trigonal Al4Cr2O9 (P-3c1), at 600 K
functional: r2SCAN+U
median phonon mean free path for heat conduction: 30 nm
median phonon group velocity (heat-carrying modes): 5.6 km/s
median relaxation time τ of the heat carriers: 5.0 ps

monoclinic ordered Sn0.25Ge0.75S (Pm), at 600 K
functional: r2SCAN+rVV10
median phonon mean free path for heat conduction: 9.6 nm
median phonon group velocity (heat-carrying modes): 1.9 km/s
median relaxation time τ of the heat carriers: 4.4 ps

monoclinic MnSn2Te4 (C2/m), at 300 K
functional: r2SCAN+rVV10
median phonon mean free path for heat conduction: 18 nm
median phonon group velocity (heat-carrying modes): 1.5 km/s
median relaxation time τ of the heat carriers: 10 ps

K2NiVS4 (Fddd), at 300 K
functional: r2SCAN+rVV10
median phonon mean free path for heat conduction: 6.4 nm
median phonon group velocity (heat-carrying modes): 2.0 km/s
median relaxation time τ of the heat carriers: 2.8 ps

orthorhombic HoGaO3 (Pnma), at 300 K
functional: r²SCAN
median phonon mean free path for heat conduction: 50 nm
median phonon group velocity (heat-carrying modes): 2.9 km/s
median relaxation time τ of the heat carriers: 16 ps

Zn2Ge3O8 (P4332), at 300 K
functional: r²SCAN
median phonon mean free path for heat conduction: 140 nm
median phonon group velocity (heat-carrying modes): 3.6 km/s
median relaxation time τ of the heat carriers: 39 ps

Na2Co(SeO4)2·2H2O (P-1), at 300 K
functional: r2SCAN+U
median phonon mean free path for heat conduction: 10 nm
median phonon group velocity (heat-carrying modes): 2.6 km/s
median relaxation time τ of the heat carriers: 3.8 ps

hexagonal PtS2 (P6_3mc), at 600 K
functional: r2SCAN+rVV10
median phonon mean free path for heat conduction: 120 nm
median phonon group velocity (heat-carrying modes): 3.0 km/s
median relaxation time τ of the heat carriers: 28 ps

cubic Pt2Sc2O7 (Fd-3m), at 600 K
functional: r²SCAN
median phonon mean free path for heat conduction: 72 nm
median phonon group velocity (heat-carrying modes): 3.7 km/s
median relaxation time τ of the heat carriers: 14 ps

BaAlSiH (P3m1), at 600 K
functional: r²SCAN
median phonon mean free path for heat conduction: 51 nm
median phonon group velocity (heat-carrying modes): 2.9 km/s
median relaxation time τ of the heat carriers: 17 ps

NbFeSb (F-43m), at 300 K
functional: r²SCAN
median phonon mean free path for heat conduction: 54 nm
median phonon group velocity (heat-carrying modes): 3.1 km/s
median relaxation time τ of the heat carriers: 15 ps

hexagonal Nb5N6 (P6_3/mcm), at 600 K
functional: r²SCAN
median phonon mean free path for heat conduction: 13 nm
median phonon group velocity (heat-carrying modes): 3.4 km/s
median relaxation time τ of the heat carriers: 4.7 ps

Sn2TeSe3 (Pm), at 600 K
functional: r2SCAN+rVV10
median phonon mean free path for heat conduction: 13 nm
median phonon group velocity (heat-carrying modes): 2.1 km/s
median relaxation time τ of the heat carriers: 5.4 ps

La2HfO5 (Pnma), at 300 K
functional: r²SCAN
median phonon mean free path for heat conduction: 59 nm
median phonon group velocity (heat-carrying modes): 2.5 km/s
median relaxation time τ of the heat carriers: 22 ps

tetragonal Zn2SiSe4 (I-42m), at 600 K
functional: r²SCAN
median phonon mean free path for heat conduction: 43 nm
median phonon group velocity (heat-carrying modes): 2.2 km/s
median relaxation time τ of the heat carriers: 18 ps

orthorhombic BaTi2O5 (Pnma), at 600 K
functional: r²SCAN
median phonon mean free path for heat conduction: 8.2 nm
median phonon group velocity (heat-carrying modes): 2.9 km/s
median relaxation time τ of the heat carriers: 3.4 ps

wurtzite BeS (P6_3mc), at 300 K
functional: r²SCAN
median phonon mean free path for heat conduction: 150 nm
median phonon group velocity (heat-carrying modes): 4.8 km/s
median relaxation time τ of the heat carriers: 28 ps

triclinic ZnIn2CrO6 (P1), at 600 K
functional: r2SCAN+U
median phonon mean free path for heat conduction: 17 nm
median phonon group velocity (heat-carrying modes): 3.0 km/s
median relaxation time τ of the heat carriers: 5.1 ps

Cs2CoO3 (Cmce), at 300 K
functional: r2SCAN+U
median phonon mean free path for heat conduction: 17 nm
median phonon group velocity (heat-carrying modes): 1.6 km/s
median relaxation time τ of the heat carriers: 9.0 ps

tetragonal SiSe2 (I-42d), at 300 K
functional: r2SCAN+rVV10
median phonon mean free path for heat conduction: 36 nm
median phonon group velocity (heat-carrying modes): 1.8 km/s
median relaxation time τ of the heat carriers: 19 ps

monoclinic Fe6O7F5 (C2), at 300 K
functional: r2SCAN+U
median phonon mean free path for heat conduction: 24 nm
median phonon group velocity (heat-carrying modes): 3.5 km/s
median relaxation time τ of the heat carriers: 6.2 ps

triclinic Sr3Ga4O9 (P-1), at 600 K
functional: r²SCAN
median phonon mean free path for heat conduction: 11 nm
median phonon group velocity (heat-carrying modes): 2.6 km/s
median relaxation time τ of the heat carriers: 3.8 ps

Al3O3N (Pnma), at 300 K
functional: r²SCAN
median phonon mean free path for heat conduction: 120 nm
median phonon group velocity (heat-carrying modes): 6.6 km/s
median relaxation time τ of the heat carriers: 18 ps

orthorhombic SrPd3O6 (Cmmm), at 600 K
functional: r²SCAN
median phonon mean free path for heat conduction: 54 nm
median phonon group velocity (heat-carrying modes): 3.0 km/s
median relaxation time τ of the heat carriers: 15 ps

tetragonal MgNiO2 (P4/mmm), at 600 K
functional: r2SCAN+U
median phonon mean free path for heat conduction: 57 nm
median phonon group velocity (heat-carrying modes): 4.7 km/s
median relaxation time τ of the heat carriers: 10 ps

cubic ordered Ga0.25Al0.75Sb (P-43m), at 300 K
functional: r2SCAN+rVV10
median phonon mean free path for heat conduction: 750 nm
median phonon group velocity (heat-carrying modes): 2.5 km/s
median relaxation time τ of the heat carriers: 340 ps

Cu4PtO5 (P2/m), at 600 K
functional: r²SCAN
median phonon mean free path for heat conduction: 39 nm
median phonon group velocity (heat-carrying modes): 3.0 km/s
median relaxation time τ of the heat carriers: 12 ps

tetragonal BeZnSn2As4 (I-42m), at 300 K
functional: r²SCAN
median phonon mean free path for heat conduction: 200 nm
median phonon group velocity (heat-carrying modes): 2.3 km/s
median relaxation time τ of the heat carriers: 68 ps

rhombohedral ZnMn3Cr8S16 (R3m), at 600 K
functional: r²SCAN
median phonon mean free path for heat conduction: 66 nm
median phonon group velocity (heat-carrying modes): 3.1 km/s
median relaxation time τ of the heat carriers: 16 ps

fcc Ir (Fm-3m), at 300 K
functional: r²SCAN
median phonon mean free path for heat conduction: 64 nm
median phonon group velocity (heat-carrying modes): 2.0 km/s
median relaxation time τ of the heat carriers: 26 ps

trigonal PdS2O6F2 (P-3), at 300 K
functional: r2SCAN+rVV10
median phonon mean free path for heat conduction: 16 nm
median phonon group velocity (heat-carrying modes): 2.2 km/s
median relaxation time τ of the heat carriers: 5.9 ps

orthorhombic ZnInRhO4 (Imma), at 600 K
functional: r²SCAN
median phonon mean free path for heat conduction: 59 nm
median phonon group velocity (heat-carrying modes): 2.8 km/s
median relaxation time τ of the heat carriers: 18 ps